Calculated properties

HSE06, on the structure from r2SCAN run on As3Lu2O12Rb3 (space group C2) finished: high-frequency dielectric constant (HSE06) = 2.91
HSE06, on the structure from r2SCAN+D4 run on HfIN (space group Pmmn) finished: high-frequency dielectric constant (HSE06) = 5.25
HSE06, on the structure from r2SCAN run on B4CaO12Ta2 (space group P-1) finished: high-frequency dielectric constant (HSE06) = 3.17
HSE06, on the structure from r2SCAN run on Cl2MgO4 (space group C2) finished: high-frequency dielectric constant (HSE06) = 2.54